HISS predicts that Zr3SnSe8 (R-3m) (remark: doubtful: it includes the strain energy of another functional's geometry) has an alloy formation enthalpy from the R-3m parent compounds SnSe2 and ZrSe2 of 44.45 meV/atom.